Formula	Space group	Theory	Conduction-band effective mass at 10° from [111] [m0]	m_e* at 14° from a [m0]	Electron effective mass at 18° from the b axis [m0]
Li4MoO5	#2	DFT-r2SCAN	2.4	3.9	6.2